DFT results

subsurface interstitial N under the Al-terminated Al3Ta(110) surface, the most weakly bound atom of an adsorbed layer of 4.3 N atoms/nm² (3 per cell), with the others left on the surface, most stable site 2.15 to 5 Å deep; rev-vdW-DF2; vertical position of N above the clean surface's outermost atoms -3.85 Å; d_min(N–Al) 1.97 Å; d_min(N–Ta) 2.10 Å; distance d_N–N to the nearest neighbouring N of the overlayer 5.19 Å; AIM atomic charge q_N -2.52 e
transition-state structure for N diffusing into Ti5Si3(0001) (Si/Ti termination), 10.4 at./nm² of adsorbed N (5 per simulation cell), path linking the weakest-bound atom's most stable surface and subsurface (to 2.15 Å depth) sites, others as surface spectators; rev-vdW-DF2 (remark: the highest saddle may be that of a move along the surface); vertical position of N above the clean surface's outermost atoms 1.19 Å; d_min(N–Si) 1.66 Å; d_min(N–Ti) 1.86 Å; distance d_N–N to the nearest neighbouring N of the overlayer 2.63 Å; AIM atomic charge q_N -1.71 e